DFT results

According to DFT-PBE, the (010) surface plane of orthorhombic platinum monogermanide (3.7 Å film) has a vacuum work function of 4.88 eV.